| Formula | Symmetry | Case | Functional | Result |
|---|---|---|---|---|
| RbKCdO2 | I4mm, no. 107 | +1.5% biaxial strain in the (001) plane | hybrid DFT (HSE06) | calculated energy band gap 2.99 eV |
| Mo3Co2NiSi3 | P3m1, no. 156 | - | RPA@r2SCAN | heat of formation 0.13 eV per atom |
| Ta8Hg | I4/mmm | +2.4% uniaxial strain along [110] | DFT (r2SCAN) | D(E) averaged from about 0.2 eV below to about 0.2 eV above E_F 0.786 states/eV per atom; strain energy 6.598 meV atom⁻¹; uniaxial normal stress (compression negative) 4.703 GPa |
| Tl2SnCl6 | Fm-3m, no. 225 | +1.5% biaxial strain in the (001) plane | MS2 | average electron effective mass 0.51 m0 |
| SnCdZn2O4 | P3m1 | - | DFT (LDA) | mean atomic volume 13.9 Å³ per atom |
| WNi2Si3 | Pmc2_1, no. 26 | -0.75% biaxial strain in the (100) plane | DFT-PBEsol | mean atomic volume 12.6 Å³ per atom |
| CaMnF6 | R-3, no. 148 | - | r2SCAN+SOC | net magnetization 0.37 μB per atom |
| Rh3Au | Cmmm, no. 65 | - | PET-OMAD-S (machine-learned potential) | Voigt–Reuss–Hill shear modulus 113.9 GPa; Hill-averaged Young's modulus 295.3 GPa; Poisson's ratio (Voigt–Reuss–Hill average) 0.296; longitudinal acoustic velocity (polycrystalline average) 5.169 km/s; polycrystalline transverse sound velocity 2.783 km/s; θ_D from elastic constants 381.4 K |
| Pt4CoRhCu8 | P2/m, no. 10 | - | MACE-MPA-0 (machine-learned potential) | bulk modulus K 181 GPa |
| ScZr2Au3Al3 | Amm2, no. 38 | on the lattice of ScZr2Cu3Al3 | vdW-DF-cx | D(E) averaged from about 0.2 eV below to about 0.2 eV above E_F 0.387 states/eV per atom |
| Ga2InPAs2 | P3m1 | +1.5% biaxial strain in the (0001) plane | DFT (r2SCAN) | calculated energy band gap 0.50 eV |
| CdIn4P4S | R3m | +2% biaxial strain in the (0001) plane, other dimensions held | DFT (r2SCAN) | average electron effective mass 0.07 m0 |